r2SCAN+rVV10 with PBEsol's Born charges and ε∞ run on TiO2:Al (rutile, 2 Al_Ti + 1 V_O in 16 f.u.), lowest arrangement found, (001) film at 0% biaxial strain, space group Fmm2, the ideal rutile cell's axes a ≤ b, single domain at 0 K and fixed strain (remark: this method missed its lab check; functionals disagree on whether it's polar; the cell is polar, so this may be a frozen ferroelectric's response; undoped rutile TiO2 comes out much too soft) finished: large-signal out-of-plane permittivity over ±1 MV/cm = 218, out-of-plane induced polarization at 1 MV/cm = 19.20 μC/cm², capacitive energy density at 1 MV/cm (E ⊥ film plane) = 6.53 J/cm³
DFT-LDA run on MgO in the rock-salt structure with Be occupying 4 of the 16 Mg sites in the cell, one quasi-random cell, (111) film at -2% biaxial strain, space group P1, pseudocubic axes a ≤ b ≤ c, single domain at 0 K and fixed strain (remark: not checked against measurements; for one orientation of the dopants; r2SCAN+rVV10 misses the rise in permittivity seen in real (Be,Mg)O films) finished: large-signal out-of-plane permittivity over ±1 MV/cm = 10.4, polarisation response to a 1 MV/cm field normal to the film, in the less polarisable sense = 0.83 μC/cm², out-of-plane energy storage density at 1 MV/cm (stiffer polarity) = 0.41 J/cm³
r2SCAN+rVV10 with PBEsol's Born charges and ε∞ run on Ba3Zr2O7 in the Ruddlesden-Popper structure, (001) film at +2% biaxial strain, space group Cmcm, the ideal Ruddlesden-Popper cell's axes a ≤ b, single domain at 0 K and fixed strain (remark: not checked against measurements) finished: large-signal out-of-plane permittivity over ±1 MV/cm = 21.4, out-of-plane induced polarization at 1 MV/cm = 1.81 μC/cm², capacitive energy density at 1 MV/cm (E ⊥ film plane) = 0.90 J/cm³
DFT-LDA run on Mg-substituted CaTiO3 perovskite (1 Mg replacing Ti, 1 O vacancy, 8-f.u. cell), lowest arrangement found, stress-free, space group P1, pseudocubic axes a ≤ b ≤ c, single domain at 0 K and fixed strain (remark: the same calculation in r2SCAN+rVV10 missed its lab check; the cell is polar, so this may be a frozen ferroelectric's response; r2SCAN+rVV10 overestimates undoped CaTiO3's permittivity) finished: large-signal permittivity along b over ±1 MV/cm = 90.4, induced dipole moment per unit volume along b at 1 MV/cm (dielectrically stiffer sense) = 7.05 μC/cm², energy storage density at 1 MV/cm along b, in the stiffer direction = 3.17 J/cm³, induced polarisation along the b axis at 1 MV/cm (softer polarity) = 8.78 μC/cm², energy-storage density W at E = 1 MV/cm (E ∥ b, softer polarity) = 3.96 J/cm³
r2SCAN+rVV10 with PBEsol's Born charges and ε∞ run on anatase-phase TiO2 with 1 Al substituted for Ti and 1 H inserted interstitially in a cell of 8 formula units, lowest arrangement found, stress-free, space group P1, the ideal anatase cell's axes a ≤ b, single domain at 0 K and fixed strain (remark: this method missed its lab check) finished: large-signal permittivity along b over ±1 MV/cm = 50.0, induced dipole moment per unit volume along b at 1 MV/cm (dielectrically stiffer sense) = 4.33 μC/cm², energy storage density at 1 MV/cm along b, in the stiffer direction = 2.15 J/cm³, induced polarisation along the b axis at 1 MV/cm (softer polarity) = 4.34 μC/cm², energy-storage density W at E = 1 MV/cm (E ∥ b, softer polarity) = 2.16 J/cm³
GGA-PBEsol run on Zr-substituted perovskite CaTiO3 (6 Zr on Ti sites per 8 formula units), one quasi-random cell, stress-free, space group P21, pseudocubic axes a ≤ b ≤ c, single domain at 0 K and fixed strain (remark: not checked against measurements; the cell is polar, so this may be a frozen ferroelectric's response; r2SCAN+rVV10 overestimates undoped CaTiO3's permittivity) finished: dielectric constant along c between fields of ±1 MV/cm = 47.5, electric polarisation induced by a 1 MV/cm field in the less polarisable sense of the c axis = 4.08 μC/cm², electrostatic energy density stored under a c-axis field of 1 MV/cm in the stiffer sense = 2.04 J/cm³, polarization change ΔP from 0 to 1 MV/cm along the softer of the ±c directions = 4.16 μC/cm², W_st at 1 MV/cm (field along the softer of ±c) = 2.06 J/cm³
r2SCAN+rVV10 with PBEsol's Born charges and ε∞ run on perovskite SrTiO3 with 1 Ga for Ti and 1 Ta for Ti in 8 formula units, lowest arrangement found, stress-free, space group R3, pseudocubic axes a ≤ b ≤ c, single domain at 0 K and fixed strain (remark: this method missed its lab check; functionals disagree on whether it's polar; seems to include a switch that may be irreversible; the cell is polar, so this may be a frozen ferroelectric's response; omits the quantum motion that keeps real SrTiO3 non-polar) finished: dielectric constant along c between fields of ±1 MV/cm = 166, electric polarisation induced by a 1 MV/cm field in the less polarisable sense of the c axis = 9.20 μC/cm², electrostatic energy density stored under a c-axis field of 1 MV/cm in the stiffer sense = 3.77 J/cm³, polarization change ΔP from 0 to 1 MV/cm along the softer of the ±c directions = 19.98 μC/cm², W_st at 1 MV/cm (field along the softer of ±c) = 3.71 J/cm³
r2SCAN+rVV10 with PBEsol's Born charges and ε∞ run on 8-formula-unit anatase TiO2 cell containing 1 Ga_Ti and 1 Cl_O, lowest arrangement found, stress-free, space group P1, the ideal anatase cell's axes a ≤ b, single domain at 0 K and fixed strain (remark: this method missed its lab check) finished: differential permittivity along a averaged over fields from −1 to +1 MV/cm = 28.0, induced polarization along the a axis at 1 MV/cm for the stiffer field polarity = 2.38 μC/cm², energy-storage density W at E = 1 MV/cm (E ∥ a, stiffer sense) = 1.18 J/cm³, field-induced polarization along a at 1 MV/cm (softer sense) = 2.40 μC/cm², a-axis stored energy density U at 1 MV/cm for the softer polarity = 1.20 J/cm³
DFT-LDA run on rutile TiO2, (111) film at +2% biaxial strain, space group C2/c, the ideal rutile cell's axes a ≤ b, single domain at 0 K and fixed strain (remark: the same calculation in r2SCAN+rVV10 missed its lab check; functionals give different space groups; undoped rutile TiO2 comes out much too soft) finished: large-signal out-of-plane permittivity over ±1 MV/cm = 251, out-of-plane induced polarization at 1 MV/cm = 22.09 μC/cm², capacitive energy density at 1 MV/cm (E ⊥ film plane) = 10.56 J/cm³
GGA-PBEsol run on a (111) superlattice of perovskite SrTiO3 and CaTiO3, 3 and 1 cation planes in turn, stress-free, space group R3, pseudocubic axes a ≤ b ≤ c, single domain at 0 K and fixed strain (remark: the same calculation in r2SCAN+rVV10 missed its lab check; functionals disagree on how polar it is; seems to include a switch that may be irreversible; the cell is polar, so this may be a frozen ferroelectric's response; omits the quantum motion that keeps real SrTiO3 non-polar) finished: mean out-of-plane relative permittivity over a field sweep of ±1 MV cm⁻¹ = 404, polarization induced by 1 MV/cm (normal to the layers, in the stiffer sense) = 6.07 μC/cm², energy density stored at 1 MV/cm (normal to the layers, in the stiffer sense) = 2.85 J/cm³, polarization induced by 1 MV/cm (normal to the layers, in the softer sense) = 65.29 μC/cm², energy density stored at 1 MV/cm (normal to the layers, in the softer sense) = 2.81 J/cm³
GGA-PBEsol run on TiO2:Sc (rutile, 2 Sc_Ti + 1 V_O in 8 f.u.), lowest arrangement found, (001) film at 0% biaxial strain, space group Imm2, the ideal rutile cell's axes a ≤ b, single domain at 0 K and fixed strain (remark: the same calculation in r2SCAN+rVV10 missed its lab check; undoped rutile TiO2 comes out much too soft) finished: large-signal out-of-plane permittivity over ±1 MV/cm = 41.2, out-of-plane induced polarization at 1 MV/cm = 3.56 μC/cm², capacitive energy density at 1 MV/cm (E ⊥ film plane) = 1.77 J/cm³
DFT-LDA run on rutile TiO2, (110) film clamped to the lattice of MoO2, space group Imma, the ideal rutile cell's axes a ≤ b, single domain at 0 K and fixed strain (remark: the same calculation in r2SCAN+rVV10 missed its lab check; undoped rutile TiO2 comes out much too soft) finished: large-signal out-of-plane permittivity over ±1 MV/cm = 62.2, out-of-plane induced polarization at 1 MV/cm = 5.42 μC/cm², capacitive energy density at 1 MV/cm (E ⊥ film plane) = 2.67 J/cm³
GGA-PBEsol run on LaLuO3 crystallized in a perovskite lattice, (001) film at -3% biaxial strain, space group P21/m, pseudocubic axes a ≤ b, single domain at 0 K and fixed strain (remark: not checked against measurements) finished: large-signal out-of-plane permittivity over ±1 MV/cm = 37.8, out-of-plane induced polarization at 1 MV/cm = 3.25 μC/cm², capacitive energy density at 1 MV/cm (E ⊥ film plane) = 1.65 J/cm³
DFT-LDA run on Hf-substituted perovskite BaTiO3 (2 Hf on Ti sites per 8 formula units), one quasi-random cell, stress-free, space group Cm, pseudocubic axes a ≤ b ≤ c, single domain at 0 K and fixed strain (remark: the same calculation in r2SCAN+rVV10 missed its lab check; seems to include a switch that may be irreversible; the cell is polar, so this may be a frozen ferroelectric's response) finished: large-signal permittivity along b over ±1 MV/cm = 169, induced dipole moment per unit volume along b at 1 MV/cm (dielectrically stiffer sense) = 4.48 μC/cm², energy storage density at 1 MV/cm along b, in the stiffer direction = 2.13 J/cm³, induced polarisation along the b axis at 1 MV/cm (softer polarity) = 25.21 μC/cm², energy-storage density W at E = 1 MV/cm (E ∥ b, softer polarity) = 2.99 J/cm³
GGA-PBEsol run on SrTiO3/CaZrO3 superlattice (perovskite structure, (001) orientation), 1 and 1 cation planes in turn, stress-free, space group Pc, pseudocubic axes a ≤ b, single domain at 0 K and fixed strain (remark: the same calculation in r2SCAN+rVV10 missed its lab check; the cell is polar, so this may be a frozen ferroelectric's response; omits the quantum motion that keeps real SrTiO3 non-polar) finished: mean out-of-plane relative permittivity over a field sweep of ±1 MV cm⁻¹ = 85.4, polarization induced by 1 MV/cm (normal to the layers, in the stiffer sense) = 6.71 μC/cm², energy density stored at 1 MV/cm (normal to the layers, in the stiffer sense) = 3.25 J/cm³, polarization induced by 1 MV/cm (normal to the layers, in the softer sense) = 8.23 μC/cm², energy density stored at 1 MV/cm (normal to the layers, in the softer sense) = 4.27 J/cm³
r2SCAN+rVV10 with PBEsol's Born charges and ε∞ run on anatase polymorph of TiO2, (001) film strained 50% of the way to the lattice of LaNiO3, space group I41/amd, the ideal anatase cell's axes a ≤ b, single domain at 0 K and fixed strain (remark: this method missed its lab check) finished: large-signal out-of-plane permittivity over ±1 MV/cm = 27.6, out-of-plane induced polarization at 1 MV/cm = 2.36 μC/cm², capacitive energy density at 1 MV/cm (E ⊥ film plane) = 1.18 J/cm³